First-principles data

Crystal  Symmetry  Case  Functional  Relative energy taking the Cm atomic ordering with 35% unlike-species pairs as zero [meV/atom]
ordered WS₁.₂₅Se₀.₇₅  #8  Cm-type order, 45% pairs of dissimilar atoms  GFN1-xTB (tight binding)  -0.426